DFT results

| Formula | Case | Theory | Remark | Result |
|---|---|---|---|---|
| pristine (100) surface of TiN | reaction Ru(tmm)(CO)3 → Ru(tmm)(CO)2* + CO* (Ru(tmm)(CO)3 = tricarbonyl(trimethylenemethane)ruthenium), 1.16 nm² slab cell, gas phase at 10 Pa | transition-state theory on r2SCAN+rVV10 | this method missed its lab check on sticking probabilities | Arrhenius Ea of the reaction from the adsorbed state at 250 °C 0.74 eV; log10 of the first-order pre-exponential factor for reaction of the adsorbed species in s⁻¹ at 250 °C 13.1; common logarithm of the forward reaction rate coefficient (per second, from the adsorbed state) at 250 °C 6.0; log10 of the reverse rate constant in s⁻¹ at 250 °C 4.4; log10 of forward reaction events per site per second at 250 °C, disregarding the reverse reaction 4.1 |
| V_O near the a-Hf0.5Zr0.5O2/a-SiO2 interface | site with 1 Si and 1 Zr neighbors in amorphous Hf0.5Zr0.5O2, 0.3 Å away from interface 1 | DFT-r2SCAN | one site in one model; a metastable level in HSE06; the same calculation in HSE06 missed its lab check | defect level (+1/0) above EV of a-Hf0.5Zr0.5O2 1.76 eV |